Computed values

compound & space group & theory & remark & result \\
\hline
HgAuI3 & P-1, No. 2 & r2SCAN+rVV10 & - & formation energy relative to the convex hull 47 meV per atom; cohesive energy per atom 1.95 eV per atom; volumetric mass density 7.03 g/cm3; SOC-corrected formation energy -0.145 eV per atom \\
Sr3Rh4Ga4 & I-43m, No. 217 & r²SCAN & metallic, and in good metals electrons carry most of the heat & Pugh's ratio B/G 2.50; longitudinal wave velocity 4.54 km/s; transverse wave speed cT 2.32 km/s; mean acoustic wave velocity 2.60 km/s; TD 280 K; minimum phonon thermal conductivity 0.67 W/(m·K) \\
K5AgO2S & P4/mmm, No. 123 & r2SCAN+rVV10 & - & average atomic basin volume of potassium from Bader analysis 21.8 Å³; average atomic basin volume of silver from Bader analysis 38.8 Å³; average atomic basin volume of oxygen from Bader analysis 16.8 Å³; average atomic basin volume of sulfur from Bader analysis 46.0 Å³ \\
In15SnO24 & C2, No. 5 & r²SCAN & - & bulk modulus K 167 GPa \\
Rb3Fe(PO4)2 & C2/m & r2SCAN+U & - & Curie–Weiss θ -40 K \\
Co3Ga4 & R-3m, No. 166 & r²SCAN & - & largest sphere-integrated spin magnetisation 0.70 μB \\
Tl2Sn3I8 & C2/m, No. 12 & r2SCAN+rVV10 & - & average atomic basin volume of thallium from Bader analysis 34.2 Å³; average atomic basin volume of tin from Bader analysis 25.3 Å³; average atomic basin volume of iodine from Bader analysis 50.2 Å³ \\
SrC4O4·3H2O & P-1, No. 2 & r2SCAN+rVV10 & - & formation energy from the elements -1.18 eV per atom \\
C4H14GaN & Pnma, No. 62 & r2SCAN+rVV10 & - & electron effective mass along the a axis 0.60 m₀; effective mass of electrons along the crystallographic b axis 1.1 m₀; me* along c 1.6 m₀ \\
Mg5Sn4Bi & P4/mmm, No. 123 & r²SCAN & - & real part ε1 of the complex permittivity for 633 nm light -5.9; absorptive part ε2 of the complex permittivity for 633 nm light 12 \\
Y2Ni3RuSi4 & P-4m2, No. 115 & r²SCAN & - & small-sphere absorption in water over the 400–700 nm range 18 μm²/μm³; small-sphere absorption in water over the 700–1350 nm range 6.1 μm²/μm³ \\
Sc6As3PS2 & C2/m, No. 12 & r²SCAN & - & elastic modulus c44 89.6 GPa; elastic modulus c55 60.0 GPa; elastic modulus c66 57.8 GPa; elastic modulus c15 14.5 GPa; elastic modulus c25 -8.2 GPa; elastic modulus c35 -6.6 GPa \\
Ba2CePuO6 & P2_1/c, No. 14 & r²SCAN & - & m*_DOS (electrons) 39 m₀; 300 K effective density of conduction-band states NC 6.2e+21 cm⁻³; energy offset of the next same-spin conduction band 0.00 eV; energy separation to the opposite-spin conduction band minimum 0.03 eV; valence-band hole effective mass 13 m₀; density of states effective mass of holes 7.3 m₀ \\
LiAg2AsS4 & I-42m, No. 121 & r²SCAN & - & As–S nearest-neighbor distance 2.19 Å; Ag–S nearest-neighbor distance 2.53 Å; Li–S nearest-neighbor distance 2.53 Å \\
TlCuO & I-4m2 & r2SCAN shifted to the HSE06 gap & - & ordinary-ray index of refraction at a wavelength of 589 nm 3.61; n (E ∥ c, λ = 589 nm) 2.93 \\
Pr6N3S4Cl & Pnma, No. 62 & HSE & 4f levels left out & calculated band gap 1.93 eV \\